Formula  System  Method  Remark  Result
thermal ALD of RuAl on Al-terminated RuAl(100) from Ru(EtCp)2, then Al(N(CH3)2)3, then H2  doses: 10 Pa for 2 s then 100 Pa for 10 s then 100 Pa for 10 s, with 5 s purges  a mean-field microkinetic model on RPBE//rev-vdW-DF2 (worse than guessing on published processes)  this model missed its lab check; depends on steps whose barriers are unknown; the model has no sink for the precursor's carbon, so any that stays limits growth; the cycles deposit an excess of the co-reactant's metal; the co-reactant alone keeps depositing its own metal  net number of Al atoms deposited per unit area per cycle at 300 °C 11 atoms/nm²; net number of Ru atoms deposited per unit area per cycle at 300 °C 0.00 atoms/nm²; net number of Al atoms deposited per unit area per cycle at 400 °C 39 atoms/nm²; net number of Ru atoms deposited per unit area per cycle at 400 °C 0.00 atoms/nm²
three-step thermal ALD of TiAl on aluminum-terminated γ-phase TiAl(110) with TiF4, Al(CH3)3 and H2 dosed in that order  doses: 10 Pa for 2 s then 100 Pa for 10 s then 100 Pa for 10 s, with 5 s purges  a mean-field microkinetic model on optB88-vdW//rev-vdW-DF2 (worse than guessing on published processes)  this model missed its lab check; saturation is unsure, as dense layers rebuild the surface; no growth of TiAl, with solid C favoured; that may be false, as this functional puts deposition too far uphill  net number of Al atoms deposited per unit area per cycle at 400 °C 0.00 atoms/nm²; net number of Ti atoms deposited per unit area per cycle at 400 °C 0.00 atoms/nm²
Rh(CH2CHCH2)3/Al(CH3)2Cl/H2 thermal ALD of RhAl (dosed in that order) on Al/Rh-terminated RhAl(110)  doses: 10 Pa for 2 s then 100 Pa for 10 s then 100 Pa for 10 s, with 5 s purges  a mean-field microkinetic model on optB88-vdW//rev-vdW-DF2 (worse than guessing on published processes)  this model missed its lab check; the model has no sink for the precursor's carbon, so any that stays limits growth; self-limited growth, off the film's composition  net number of Al atoms deposited per unit area per cycle at 400 °C 1.4 atoms/nm²; net number of Rh atoms deposited per unit area per cycle at 400 °C 0.92 atoms/nm²
thermal ALD of NiAl on Al/Ni-terminated NiAl(110) using NiCl2 and then Al(C2H5)3  doses: 10 Pa for 2 s then 100 Pa for 10 s, with 5 s purges  a mean-field microkinetic model on optB88-vdW//rev-vdW-DF2 (worse than guessing on published processes)  this model missed its lab check; growth from the precursor alone may be false; self-limited growth, with solid C favoured; the amount may depend on the film's assumed reach  net number of Al atoms deposited per unit area per cycle at 400 °C 8.5 atoms/nm²; net number of Ni atoms deposited per unit area per cycle at 400 °C 8.4 atoms/nm²
thermal ALD of IrAl on Al/Ir-terminated IrAl(110) from Ir(Me-amd)(CO)2, then Al(CH3)2Cl, then H2  doses: 10 Pa for 2 s then 100 Pa for 10 s then 100 Pa for 10 s, with 5 s purges, Me-amd: N,N'-dimethylacetamidinate  a mean-field microkinetic model on optB88-vdW//rev-vdW-DF2 (worse than guessing on published processes)  this model missed its lab check; growth from the precursor alone may be false; the precursor already loosens a ligand as it lands; the model has no sink for the precursor's carbon, so any that stays limits growth; unlimited, CVD-like growth from an endless supply of gas, with solid AlN favoured  net number of Al atoms deposited per unit area per cycle at 200 °C 9.9 atoms/nm²; net number of Ir atoms deposited per unit area per cycle at 200 °C 10 atoms/nm²
thermal ALD of CuAl2 on Al-terminated θ-CuAl2(001) from Cu(P(CH3)3)Cp, then AlCl3, then H2  doses: 10 Pa for 2 s then 100 Pa for 10 s then 100 Pa for 10 s, with 5 s purges  a mean-field microkinetic model on optB88-vdW//rev-vdW-DF2 (worse than guessing on published processes)  this model missed its lab check; the precursor already loosens a ligand as it lands; the model has no sink for the precursor's carbon, so any that stays limits growth; some by-products' volatility is assumed; saturation is unsure, as dense layers rebuild the surface; self-limited growth, off the film's composition, with solid C favoured  net number of Al atoms deposited per unit area per cycle at 400 °C 0.00 atoms/nm²; net number of Cu atoms deposited per unit area per cycle at 400 °C 1.3 atoms/nm²
thermal ALD of Al3Ti on Al-terminated Al3Ti(110) from Ti(CH3)2Cp2, then Al(CH3)2Cl, then H2  doses: 10 Pa for 2 s then 100 Pa for 10 s then 100 Pa for 10 s, with 5 s purges  a mean-field microkinetic model on r²SCAN+rVV10//rev-vdW-DF2 (worse than guessing on published processes)  this model missed its lab check; the model has no sink for the precursor's carbon, so any that stays limits growth; saturation is unsure, as dense layers rebuild the surface; the cycles deposit an excess of the co-reactant's metal, with solid C favoured; the co-reactant alone keeps depositing its own metal  net number of Al atoms deposited per unit area per cycle at 300 °C 3.6 atoms/nm²; net number of Ti atoms deposited per unit area per cycle at 300 °C 0.00 atoms/nm²; net number of Al atoms deposited per unit area per cycle at 400 °C 440 atoms/nm²; net number of Ti atoms deposited per unit area per cycle at 400 °C 0.019 atoms/nm²
thermal ALD of Al3Ta on Al-terminated Al3Ta(110) from TaF5, then AlCl3, then H2  doses: 10 Pa for 2 s then 100 Pa for 10 s then 100 Pa for 10 s, with 5 s purges  a mean-field microkinetic model on r²SCAN+rVV10//rev-vdW-DF2 (worse than guessing on published processes)  this model missed its lab check; saturation is unsure, as dense layers rebuild the surface; no growth of Al3Ta; that may be false, as this functional puts deposition too far uphill  net number of Al atoms deposited per unit area per cycle at 300 °C 0.00 atoms/nm²; net number of Ta atoms deposited per unit area per cycle at 300 °C 0.00 atoms/nm²; net number of Al atoms deposited per unit area per cycle at 400 °C 0.00 atoms/nm²; net number of Ta atoms deposited per unit area per cycle at 400 °C 0.031 atoms/nm²
thermal ALD of CoAl on Al/Co-terminated CoAl(110) from CoH(PF3)4, then Al(CH3CH(CH2)CH3)3  doses: 10 Pa for 2 s then 100 Pa for 10 s, with 5 s purges  a mean-field microkinetic model on rev-vdW-DF2 (worse than guessing on published processes)  this model missed its lab check; growth from the precursor alone may be false; no growth of CoAl, with solid C favoured; that may be false, as this functional puts deposition too far uphill; not yet steady  net number of Al atoms deposited per unit area per cycle at 400 °C 0.017 atoms/nm²; net number of Co atoms deposited per unit area per cycle at 400 °C 0.00 atoms/nm²